Simulation summary

## cubic molybdenum (Im-3m), substitutional Cr on the Mo site at the maximum of the generalized stacking fault energy (GSFE) curve for 1/2[1-11] slip on the (110) plane
PBEsol on r2SCAN geometries results
remark: not checked against measurements; the guest's magnetic state differs between sites; this method finds another magnetic state
segregation energy at the site closest to the fault plane (negative = bound): -0.001 eV

## (21-31) twin interface in Re (hcp)
DFT-r2SCAN results
r_void,max (void center to nearest nucleus): 1.99 angstrom

## free-standing (001) slab of antipolar orthorhombic (Pbca) Hf0.5Zr0.5O2 with 4 cation layers, indexed on a 10.0 × 5.2 × 5.1 Å cell, Hf and Zr in alternate planes, bare
r2SCAN+rVV10 results
remark: not checked against measurements; the k-mesh can miss a band edge
electron affinity from the bulk CBM, averaged over both surfaces: 2.87 eV

## non-crystalline In–Ga–Zn oxide with [In]:[Ga]:[Zn] = 3:1:2, O atom (of a hydroxyl; neighbours Zn at 2.14 Å (which has 5 O), In at 2.15 Å (6 O), In at 2.57 Å (6 O); H at 0.979 Å; 0.98 Å from the defect) at interstitial H (charge +1; as a hydroxyl; nearest metals Zn at 2.4 Å, In at 2.5 Å, In at 2.7 Å, Ga at 3.0 Å and In at 3.0 Å)
HSE06 on r2SCAN geometries results
remark: such values missed their lab check; a learned potential made the glass
¹⁷O quadrupolar coupling constant C_Q: -5.19 MHz
quadrupolar asymmetry parameter ηQ: 0.30

## α-cristobalite SiO2(101) slab terminated by 4.9 single Si–OH groups per nm² of surface, etch step (*O)3SiF + HBr(g) → (*O)2SiBrF + *OH (HBr breaking the Si-O back bond), 1.63 nm² cell
HSE06-D3(BJ)//r2SCAN+rVV10 with a ωB97M-V cluster correction results
remark: r2SCAN+rVV10 missed its lab check on barriers
energy barrier from the adsorbed reactants to the transition state: 1.45 eV
transition-state energy minus the sum of the isolated reactant energies: 1.10 eV
reverse barrier height: 0.22 eV

## clean Ru(0001), Cl atom (in Cl4W; bonded to W) of the adsorbed product of the step WCl5 → WCl4* + Cl*, coverage 0.99 per nm²
PBEsol ΔSCF on r2SCAN+rVV10 geometries results
remark: not checked against measurements; the product may have lower forms
Cl 2p3/2 binding energy shift relative to Cl bonded to H in gas-phase HCl (work function of the adsorbate-free surface added): -4.01 eV

## SiMe3Cl adsorbed on bare β-Si3N4(0001), coverage 0.67 per nm², reacted: split into SiC3H8 (on N and Si), H (on N) and Cl (on Si), 1 Si-Cl and 1 C-H bonds opened
RPBE-D3//r2SCAN+rVV10 results
remark: not checked against measurements; the surface is metastable, as it has a lower form; other products may be lower
reactive adsorption energy from the gas (negative if exothermic): -4.09 eV

## non-crystalline In–Ga–Zn oxide with [In]:[Ga]:[Zn] = 2:1:1, In atom (bonded to 6 O at 2.07 to 2.33 Å), defect-free, quenched sample 2
HSE06 on r2SCAN geometries results
remark: such values missed their lab check, which had only other elements; a learned potential made the glass
¹¹⁵In quadrupolar coupling constant C_Q: 208 MHz

## cubic rhodium aluminide (Pm-3m), chromium on an aluminum site at an antiphase domain boundary lying on (110), with a shift of 1/2[1-11], after sliding sideways from the ideal structure
RPBE on r2SCAN geometries results
remark: not checked against measurements
segregation energy at the site closest to the fault plane (negative = bound): 0.102 eV

## clean W(110), reaction C3H9Si* + H2O → C3H10OSi + H* at a full inhibitor layer of chlorotrimethylsilane (bound by SiMe3Cl → SiC3H9* + Cl*; 2.0 per nm²), 1.48 nm² cell, gas at 10 Pa
transition-state theory on r2SCAN+rVV10 results
remark: this method missed its lab check on layers' densities and losses; a higher saddle may lie on the way; with estimated vibrations
log10 of the backward rate constant (s⁻¹) at 250 °C: 0.3
log10 of the probability of reaction per gas-surface collision at 250 °C: -3.2

## the aqueous cleavage of the Si-Si bond of Si(OH)F2-SiH3 (a cluster model of silicon) by HF, 3 further explicit waters, etchant at 1 mol/L, associative path
PBE0-D3(BJ)/SMD//B3LYP-D4 results
remark: this method missed its lab check
relative free energy of the product complex (PC) at 25 °C, with the sum of the isolated reactants set to zero: -72.6 kJ/mol

## loss of one H atom from adsorbed CH3N(C)CHCH to the Al/Co-terminated CoAl(110) surface, leaving CH3N(C)CHC* and H*
r2SCAN+rVV10//rev-vdW-DF2 results
remark: the same calculation in rev-vdW-DF2 missed its lab check; the energy of spin polarization is rev-vdW-DF2's; the program warned about an electronic state; the slab's lower magnetic state isn't used
intrinsic activation energy of the surface step, from the adsorbed reactant: 0.29 eV

## Cu2O(100) with 5.6 bridging OH per nm² (a model of copper's native oxide), WF6 adsorbed, 1.43 nm² cell, gas at 10 Pa
transition-state theory on r2SCAN+rVV10 results
remark: not checked against measurements
lg θeq for molecular adsorption at 250 °C, with no reactions considered: -5.9

## aluminum nitride, pair made of the nitrogen self-interstitial and boron on the aluminum site, charge -1, atom: B with 4 N at 1.47 to 1.70 Å, part of the defect
DFT-r2SCAN results
B Bader charge q (ground state): 2.15 e

## BaCl + Cl⁺ dissociation channel of isolated BaCl2⁺
ωB97M-V//ωB97X-D3(BJ) results
remark: not checked against measurements
E_diss at 0 K: 9.17 eV

## clean C54-TiSi2(001), reaction MoO2Br2 → MoO2* + Br* + Br* (in which further bonds part too), 1.57 nm² cell, gas at 10 Pa
transition-state theory on rev-vdW-DF2//r2SCAN+rVV10 results
remark: this method missed its lab check on sticking probabilities; a lower path may exist; includes a rearrangement of the surface; its electronic state is in doubt; other bonds change too; the slab has a lower form
lg(r_net / s⁻¹) per site, competing pathways excluded, T = 150 °C: 4.2
lg(r_net / s⁻¹) per site, competing pathways excluded, T = 250 °C: 4.1
lg(r_net / s⁻¹) per site, competing pathways excluded, T = 350 °C: 4.1
lg(r_net / s⁻¹) per site, competing pathways excluded, T = 450 °C: 4.0

## gas-phase dissociative electron attachment e⁻ + GeHEt → GeH⁻ + C2H5
r2SCAN-D4//ωB97X-D3(BJ) results
remark: not checked against measurements
thermochemical onset at 0 K: 0.98 eV

## non-crystalline In–Ga–Zn oxide with [In]:[Ga]:[Zn] = 2:1:2, H atom (neighbours Ga at 1.69 Å (which has 4 O), Zn at 1.69 Å (4 O); nearest O at 2.53 and 2.72 Å) at an O vacancy holding two H (charge 0; as two H on metals; the missing O was bonded to 2 In, 1 Ga and 1 Zn; nearest metals Zn at 1.9 Å, In at 2.2 Å, Ga at 2.3 Å, In at 2.6 Å and Zn at 3.1 Å)
LAK on r2SCAN geometries results
remark: such values missed their lab check, which had only other elements; a learned potential made the glass; includes a lasting rearrangement of the glass
nuclear quadrupole coupling constant C_Q of ²H: 0.083 MHz
quadrupolar asymmetry parameter ηQ: 0.13

## H-covered In0.5Ga0.5P(001)-2×2, reaction SiH4(g) + H* → SiH3* + H2(g) (exchange with a surface group; the molecule's H atom bonds to the surface group's H atom, and the rest of the molecule stays on the surface) at a surface P atom, one H on each dimer, 1.28 nm² cell
RPBE//r2SCAN+rVV10 results
remark: not checked against measurements; one random arrangement of the alloy
precursor-state adsorption energy before reaction (negative = bound): 0.16 eV
reaction energy from separated reactants to separated products: 0.35 eV
energy of reaction from isolated reactants to adsorbed products, before any product desorbs: 0.42 eV
ΔE_des of the gaseous product: -0.07 eV

## Hf0.5Zr0.5O2:Sn (Pca2₁, Sn on 18.8% of cation sites), stress-free, one quasi-random Hf13Zr13Sn6O64 cell, uniform polarization reversal with the polar and spacer layers swapping roles
DFT-r2SCAN results
remark: the same calculation in r2SCAN+rVV10 missed its lab check; real films switch at far lower fields
forward intrinsic coercive field (maximum-slope estimate from the switching path): 11.2 MV/cm
intrinsic coercive field from max. dE/dP along the path, backward switching: 12.2 MV/cm

## graphite(0001), one impact of a neutral 14 eV Ar atom, incident at 60° from the normal, on a line that passes 1.80 Å from C at the top and 0.95 Å from C at the top, slab at 0 K, depths below the host's highest atom, negative above it
r2SCAN molecular dynamics results
remark: one trajectory, not a mean
instantaneous penetration depth of the projectile at 49.2 fs: -1.91 angstrom
instantaneous penetration depth of the projectile at 51.1 fs: -1.90 angstrom
instantaneous penetration depth of the projectile at 70.2 fs: -2.13 angstrom
instantaneous penetration depth of the projectile at 89.4 fs: -2.59 angstrom
instantaneous penetration depth of the projectile at 108.4 fs: -3.12 angstrom
instantaneous penetration depth of the projectile at 127.5 fs: -3.65 angstrom

## 16-formula-unit anatase TiO2 cell containing 2 Al_Ti and 1 oxygen vacancy (V_O), lowest arrangement found, stress-free, space group P2/m, the ideal anatase cell's axes a ≤ b
DFT-PBEsol results
remark: not checked against measurements
cell length a: 3.718 angstrom
unit-cell edge length b: 3.812 angstrom
lattice parameter c: 9.631 angstrom
cell volume divided by the number of formula units: 34.12 Å3
maximum lattice angle deviation from 90°: 1.1 °

## a-In-Zn-O (cation ratio In:Zn = 1:3), O atom (neighbours Zn at 1.95 Å (which has 4 O), Zn at 2.00 Å (4 O), Zn at 2.02 Å (4 O), Zn at 2.12 Å (3 O); 3.7 Å from the defect) at an O vacancy (charge 0; the missing O was bonded to 2 In and 2 Zn; nearest metals In at 1.4 Å, Zn at 2.1 Å, In at 2.7 Å, Zn at 3.2 Å and Zn at 3.3 Å), 1 eV broadening, energy scale calibrated to ZnO's measured peak
r2SCAN with half a core hole results
remark: not checked against measurements; a learned potential made the glass; includes a lasting rearrangement of the glass
O K-edge absorption intensity at the top of peak 1 of 2 (as a cross section): 1.05 Mb
absolute height of the 2nd of 2 peaks in the oxygen K-edge absorption spectrum: 1.22 Mb

## rhombohedral indium gallium zinc oxide (R3m), tantalum on the zinc site, ordered model, charge +3, no free-carrier scattering, 1e20 defects/cm³, averaged over directions
HSE06 (partly with r2SCAN force constants) + T-matrix and Boltzmann transport results
remark: the same calculation in r2SCAN missed its lab check on dopants that give free carriers; the real, disordered material conducts heat much less well
lattice thermal conductivity κL at 300 K in the mass-only approximation for defect scattering: 19.7 W/mK